With LAK on r2SCAN geometries, we obtain for an O atom (bonded to 1 In, 2 Ga and 1 Zn; 2.93 Å from the defect) at interstitial H (charge -1; as H on metal; nearest metals In at 1.8 Å, Ga at 2.0 Å, Zn at 2.0 Å, Ga at 2.8 Å and Ga at 3.1 Å) in amorphous In-Ga-Zn oxide (In:Ga:Zn = 3:2:1) (remark: such values missed their lab check; a learned potential made the glass; usually not the lowest form at this charge) a ¹⁷O quadrupolar coupling constant C_Q of 2.27 MHz.